Calculated properties

According to OFR2, VNi (P21/m) (+1.6% uniaxial strain along [010]) has a volume of 12 Å³/atom.
According to MACE-MPA-0 (machine-learned potential), hexagonal Zr3Si5 (P-62m, hexagonal) has a volume of 17 Å³/atom.